Calculations on low-density a-InGaZnO4 (5.24 g/cm³) with interstitial H (average over samples, Fermi energy at the conduction band bottom, with respect to ½H2) with HSE06 (relaxed in HSE06) (remark: a learned potential made the glass; the activation energy is too high, to judge by measurements) yield a lowest formation energy plus long-range migration barrier (charge +1) of 0.38 eV.

Calculations on interstitial H in amorphous In-Ga-O with an In/Ga atomic ratio of 1/2 (simulation cell of 180 atoms, sample ID 2, Fermi level at the conduction band bottom, energies vs. ½H2) with HSE06 (relaxed in HSE06) (remark: a learned potential made the glass; the activation energy is too high, to judge by measurements) yield a lowest formation energy plus long-range migration barrier (charge +1) of 0.45 eV.